DFT results

HSE06 on r²SCAN geometries predicts that an O atom (bonded to 1 In, 1 Ga and 1 Zn; 2.80 Å from the defect) at interstitial H (charge -1; as H on metal; nearest metals In at 1.9 Å, In at 2.0 Å, Zn at 2.2 Å, Ga at 3.2 Å and Zn at 3.3 Å) in a-InGaZnO4 (low density, 5.53 g/cc) (remark: such values missed their lab check; a learned potential made the glass; usually not the lowest form at this charge) has a quadrupole coupling C_Q of ¹⁷O of 4.41 MHz.